[PBE0-D3(BJ)] gas-phase reaction Pt(hfac)2 → Pt(hfac) + hfac, hfac: hexafluoroacetylacetonato: Pt-O bond length to the leaving ligand in the reactant = 1.972 Å, cumulative Wiberg-Mayer bond order of the leaving ligand to the remaining fragment = 0.89, Q_Bader(L), L = leaving ligand, reactant geometry = -0.53 e, De (frozen fragment geometries) = 536 kJ/mol